compound & space group & system & method & remark & result \\
\hline
second transition state in the aqueous cleavage of the Si-C bond of SiF3-CH3 (a cluster model of a low-k organosilicate) by water & - & 4 further explicit waters, in pure water, associative path; at this point: H transfer & ωB97M-V/SMD//B3LYP-D4 & - & Si-C Wiberg bond order (bond to the leaving group) 0.79; intrinsic atomic orbital charge on the central Si 1.93 e; intrinsic atomic orbital charge on the leaving C -0.94 e \\
Mo(110), with half a layer of O in threefold hollows (2×1) & - & Ga atom (in C4H10Ga; bonded to 2 C, and to 2 O of the surface) of reacted GaEt3 (split into C4H10Ga (on O) and C2H5 (on Mo)), coverage 0.89 per nm² & RPBE ΔSCF on r2SCAN+rVV10 geometries & not checked against measurements; other products may be lower & core-level Ga 2p3/2 binding-energy shift (relative to Ga bonded to 3 C in gaseous GaEt3, after adding the adsorbate-free surface's work function) -0.46 eV \\
CH₂N(ads) → CH₂(ads) + N(ads) on TiSi(210) (Si termination, b < c < a setting) & - & - & optB88-vdW//rev-vdW-DF2 & not checked against measurements & reaction energy (each species adsorbed separately) -0.39 eV \\
polar Pca2₁ phase of HfO₂ with 12.5 cat.% La and 6.25 cat.% W & - & unstressed, disorder represented by a single Hf₂₆La₄W₂O₆₄ quasirandom cell & LDA & - & mean static permittivity (at fixed strain) 25.5; static permittivity along the long axis a (at fixed strain) 21.2; static permittivity along b (at fixed strain) 29.4; static permittivity along the polar axis c (at fixed strain) 26.0 \\
interstitial Sb in a-SiN:H with 20 at.% H & - & averaged over cells with only the lowest-energy site of each counted & HSE06 on r2SCAN geometries & not checked against measurements; the glass is a bond-switching model; the guest binds to a flaw of the glass in some cells & transition level above valence band (+3/+2) 1.03 eV; transition level above valence band (+2/+1) 1.34 eV; transition level above valence band (+1/0) 2.12 eV; transition level above valence band (0/-1) 2.63 eV \\
gas-phase negative ion formation via e⁻ + SnCl(NH₂) → Sn(NH₂) + Cl⁻ & - & - & PBE0-D3(BJ)//ωB97X-D3(BJ) & not checked against measurements & thermochemical threshold energy at 0 K 0.57 eV \\
amorphous gallium-zinc oxide (5:1 Ga:Zn) & - & O atom (bonded to 2 Ga and 1 Zn; 3.10 Å from the defect) at an O vacancy holding one H (charge -1; as H on metal; the missing O was bonded to 2 Ga and 2 Zn; nearest metals Ga at 1.4 Å, Ga at 1.7 Å, Ga at 2.1 Å, Ga at 3.0 Å and Ga at 3.6 Å) & r²SCAN & such values missed their lab check; a learned potential made the glass; metals trap two of the electrons, and in HSE06 such forms are almost never as stable as charge +1 & quadrupole coupling C_Q of ¹⁷O 5.93 MHz; field-gradient asymmetry η 0.52 \\
aqueous conversion of [Ce(NH2O)(H2O)6]²⁺ (distorted dodecahedral, doublet, ligand bound by 1 O on N and 1 amine N) to [Ce(NH2OH)(OH)(H2O)6]²⁺ (square antiprismatic, doublet, ligand bound by 1 O on N, protonated at amine N) & - & balanced by liquid water; ligand, in any protonation state: hydroxylamine & r2SCAN-D4/SMD//B3LYP-D4 with no outer waters & not checked against measurements; Ce's f orbital was held fixed, which can move it by several kJ/mol & standard Gibbs energy change at 25 °C 9.5 kJ/mol \\
gaseous BF3(NCMe) & - & name: (acetonitrile)trifluoroboron & r2SCAN-D4//ωB97X-D3(BJ) & not checked against measurements; the double hybrid and the other functionals disagree & vertical ionization energy 12.17 eV \\
amorphous Al₂O₃ surface with an OH density of 7.2 nm⁻² & - & H2O adsorbed on a full inhibitor layer of aniline (bound by aniline + OH* → C6H6N* + H2O; 4.5 per nm²), supercell area of 1.11 nm² & r2SCAN+rVV10 & one patch of a glass that a learned potential made; the slab has a lower form & shortest distance from the molecule's O to the surface's Al 1.93 Å; net Bader charge of the adsorbed molecule -0.07 e \\
bare W(110) & - & tetrakis(dimethylamido)hafnium adsorbed on a full inhibitor layer of 1,3-diisopropylimidazol-2-ylidene (bound by IiPr → C9H15N2* + ½ H2; 1.3 per nm²), 1.48 nm² cell & transition-state theory on rev-vdW-DF2//r2SCAN+rVV10 & not checked against measurements; the reference layer relaxed to a lower form; with estimated vibrations & Arrhenius activation energy of molecular desorption (250 °C) 0.81 eV; log10 of the rate constant of molecular desorption in s⁻¹ (150 °C) 9.4; log10 of the rate constant of molecular desorption in s⁻¹ (250 °C) 11.3; log10 of the rate constant of molecular desorption in s⁻¹ (350 °C) 12.5 \\
isolated slab of 6 cation layers cut parallel to the (100) plane of β-Ga₂O₃ (space group C2/m) & - & indexed on a 12.2 × 3.0 × 5.8 Å cell, 2×1 cell, with 1 × (O replaced by 2 Cl) on each face per 35 Å² cell & one-shot HSE06 on r2SCAN+rVV10 orbitals and geometries & this method missed its lab check; the k-mesh can miss a band edge & ionisation energy (from the bulk band edge, mean of both faces) 10.04 eV \\
reaction Ru(EtCp)2* → Ru(cyclo[C(CHCH3)CHCHCHCH])(EtCp)* + H* on Ru(0001) precovered with 7.5 NH per nm² & - & A = 1.59 nm² & RPBE//rev-vdW-DF2 & the reactant is unbound in this method, so this means little & activation barrier from the adsorbed reactant 1.99 eV \\
anatase-structured TiO₂ & - & pseudomorphic (101) layer, equibiaxial strain -1%, crystal symmetry C2/m & r2SCAN+rVV10 & not checked against measurements & theoretical band gap 2.54 eV \\
the reaction CH3OH* + Cl* → CH3O* + HCl* on Rh(111) precovered with 6.0 Cl per nm² & - & 1.01 nm² cell & rev-vdW-DF2 & not checked against measurements & reaction energy (each species adsorbed separately) 1.11 eV \\
bare Cu(111) versus methylated amorphous SiO₂ (a model of SiOCH), with 2.8 Si-CH₃ and 1.4 OH per nm² & - & initial uptake of HfCl4 after the inhibitor acetylacetone (enol) (100 Pa; a full layer wherever it stays), p_precursor = 10 Pa & transition-state theory on r2SCAN+rVV10 (no better than guessing on published processes) & this method missed its lab check on sticking probabilities; first steps on ideal surfaces, not a film's selectivity; one patch of a glass that a learned potential made; the slab may have a lower form; this approach missed its lab check on selectivity; uptake on Cu(111) may be too high & log10 of the uptake rate on Cu(111) over that on SiOCH (150 °C) 0.7; log10 of the uptake rate on Cu(111) over that on SiOCH (250 °C) 1.4; log10 of the uptake rate on Cu(111) over that on SiOCH (350 °C) 1.8 \\
amorphous InGaZnO4 of low density (4.75 g/cm³) & - & O atom (bonded to 2 In and 1 Ga; 3.90 Å from the defect) (the lower in coupling of 2 such) at interstitial H (charge -1; as H on metal; nearest metals Ga at 1.5 Å, In at 3.0 Å, Ga at 3.2 Å, Ga at 3.4 Å and Ga at 3.5 Å) & r²SCAN & such values missed their lab check; a learned potential made the glass; usually not the lowest form at this charge & quadrupole coupling C_Q of ¹⁷O -3.93 MHz; field-gradient asymmetry η 0.58 \\
wurtzite AlN & P63mc & N on Al's site, charge -1, spin 1/2, about Cs symmetry, nucleus: Al with 4 N at 1.85 to 1.92 Å, 2.98 Å from the atom with the most spin, mean of 2 alike & HSE06 & - & quadrupole coupling eQVzz/h of ²⁷Al 5.91 MHz; field-gradient asymmetry η 0.58; net spin on the atom (in its Voronoi cell) 0.005 electrons; net d spin on the atom (in its PAW sphere) 0.002 electrons \\
H-covered 4H-SiC(000-1) & - & reaction SiH2(g) + H* → SiH3* (insertion in a surface bond) at a surface C atom, surface supercell of 0.98 nm² & rev-vdW-DF2//r2SCAN+rVV10 & not checked against measurements; a structure isn't fully relaxed & adsorption energy before reaction (negative if bound) -0.48 eV; reaction energy (from the separated reactants to the product) -2.75 eV \\
breakup of free Os(OH)₂⁺ into the OH⁺ fragment ion and its neutral partner Os(OH) & - & - & ωB97M-V//ωB97X-D3(BJ) & not checked against measurements; a ground state's spin is unsure & dissociation energy at 0 K 9.21 eV \\
hydroxylated monoclinic ZrO₂ (-111) surface with a bridging OH density of 4.5 nm⁻² & - & reaction O-H* + MoCl5 → O-MoCl4* + HCl, at a gas pressure of 10 Pa, in a 1.33 nm² simulation cell & transition-state theory on HSE06-D3(BJ)//r2SCAN+rVV10 & r2SCAN+rVV10 missed its lab check on sticking probabilities; a lower path may exist; with estimated vibrations & log10 of the reverse rate constant in s⁻¹ (250 °C) 0.2; log10 of the reaction probability per collision (250 °C) 0.0 \\
the gas-phase dissociative electron attachment e⁻ + WF5(OSiMe3) → WF5⁻ + OSiMe3 & - & - & ωB97M-V//ωB97X-D3(BJ) & not checked against measurements & thermochemical threshold energy at 0 K 2.21 eV \\
Si-I & - & complex of carbon in an interstitial position and nitrogen in an interstitial position, charge 0, spin 1/2, about Cs symmetry, nucleus: Si with 4 Si at 2.33 to 2.36 Å, 3.15 Å from the atom with the most spin, mean of 2 alike & HSE06 & the isotropic part lacks core polarization & principal ²⁹Si hyperfine value (smallest in size) -30.6 MHz; principal ²⁹Si hyperfine value (middle in size) -31.8 MHz; principal ²⁹Si hyperfine value (largest in size) -45.0 MHz \\
polar orthorhombic (Pca21) Hf0.5Zr0.5O2 with Al on 6.25% of the cation sites, compensating vacancies on 1.56% of the O sites and uncompensated vacancies on 3.12% of the O sites & - & stress-free, one quasi-random Hf15Zr15Al2O61 cell, single domain, axis 1 the long one and 3 along the polarization as counted from fluorite & PBEsol & not checked against measurements; uncertain, as one strain is very soft & piezoelectric constant d33 -2.6 pm/V; piezoelectric constant d31 -3.0 pm/V; piezoelectric constant d32 -1.0 pm/V; piezoelectric constant d15 -3.5 pm/V; piezoelectric constant d24 12.6 pm/V \\